DFT results

formula  space group  functional  V/N [Å³/atom]
WOsSi3  I4mm  r²SCAN  13.3